SrAl2TiO6 (I-42m) by GGA-PBE (remark: doubtful: it includes the strain energy of another functional's geometry) => enthalpy of formation -2.8 eV/atom
SnSrHfTiO6 (No. 216) by GGA-PBE => enthalpy of formation -2.8 eV/atom
FeCo2NiB4 (Pm) by LDA (remark: doubtful: it includes the strain energy of another functional's geometry) => enthalpy of formation -0.5 eV/atom
TeTiO4 (Cmmm) by r2SCAN+rVV10 (remark: doubtful: it includes the strain energy of another functional's geometry) => enthalpy of formation -2.1 eV/atom
W2MoN3 (No. 156) by rVV10+SOC (remark: doubtful: it includes the strain energy of another functional's geometry) => enthalpy of formation -0.1 eV/atom
Ca2NiWO6 (No. 225) by GGA-PBE (remark: doubtful: it includes the strain energy of another functional's geometry) => enthalpy of formation -2.3 eV/atom
SnSi5C6 (No. 156) by LAK (remark: doubtful: it includes the strain energy of another functional's geometry) => enthalpy of formation 0.0 eV/atom
SrCaO2 (No. 62) by GGA-PBEsol => enthalpy of formation -2.8 eV/atom
NaLaTi2O6 (No. 121) by SevenNet-l3i5+D3(BJ) (machine-learned potential) => enthalpy of formation -3.1 eV/atom
Ga3AlP2As2 (No. 24) by PET-OMat-S (machine-learned potential) => enthalpy of formation -0.4 eV/atom
Zr3CN (No. 161) by GGA-PBE (remark: doubtful: it includes the strain energy of another functional's geometry) => enthalpy of formation -1.1 eV/atom
Sc2Ge2Te5 (No. 164) by PET-MAD-S 1.6 (machine-learned potential) (remark: doubtful: it includes the strain energy of another functional's geometry) => enthalpy of formation -0.8 eV/atom
Co4GaAlO7 (No. 194) by PBE+U => enthalpy of formation -1.8 eV/atom
TiSiO4 (No. 109) by GGA-PBEsol => enthalpy of formation -2.9 eV/atom
Ga5AlPSb5 (No. 8) by LAK (remark: doubtful: it includes the strain energy of another functional's geometry) => enthalpy of formation -0.3 eV/atom
TiPtIr2Si4 (No. 6) by GGA-PBEsol => enthalpy of formation -0.7 eV/atom
V2STe2 (No. 156) by MACE-MPA-0 (machine-learned potential) => enthalpy of formation -0.4 eV/atom
IrNi3CuAl5 (No. 99) by revTPSS (remark: doubtful: it includes the strain energy of another functional's geometry) => enthalpy of formation -0.6 eV/atom
Zr3SSe5 (No. 156) by SevenNet-0 (machine-learned potential) (remark: doubtful: it includes the strain energy of another functional's geometry) => enthalpy of formation -1.3 eV/atom
HfNb5N6 (No. 187) by PET-OMat-S (machine-learned potential) => enthalpy of formation -1.2 eV/atom
RuCo3Ge2Si2 (No. 8) by optB86b-vdW (remark: doubtful: it includes the strain energy of another functional's geometry) => enthalpy of formation -0.3 eV/atom
ZnGeN2 (P-6m2) by rev-vdW-DF2 => enthalpy of formation 0.6 eV/atom
La2Mn3Ir3Ge4 (No. 10) by GGA-PBE (remark: doubtful: it includes the strain energy of another functional's geometry) => enthalpy of formation -0.5 eV/atom
ScB2N3 (No. 194) by rev-vdW-DF2 => enthalpy of formation 0.2 eV/atom
TaNbCo4 (P-6m2) by GGA-PBEsol => enthalpy of formation -0.2 eV/atom
AuIn8Sb (No. 21) by rSCAN (remark: doubtful: it includes the strain energy of another functional's geometry) => enthalpy of formation -0.1 eV/atom
CuO (No. 131) by BLYP (remark: doubtful: it includes the strain energy of another functional's geometry) => enthalpy of formation -0.6 eV/atom [measured: CuO (monoclinic, C2/c): formation enthalpy = -157.3 kJ/mol, or -0.8152 eV/atom]
CuGaF4 (No. 65) by r2SCAN+D4 (remark: doubtful: it includes the strain energy of another functional's geometry) => enthalpy of formation -2.2 eV/atom
GeSi2N4 (No. 122) by GGA-PBE => enthalpy of formation -0.6 eV/atom
Be5Hf (No. 191) by RPBE => enthalpy of formation -0.2 eV/atom
CdCoTe2 (No. 8) by PET-OMat-S (machine-learned potential) (remark: doubtful) => enthalpy of formation -0.1 eV/atom
Zr2CN (No. 12) by LDA => enthalpy of formation -1.7 eV/atom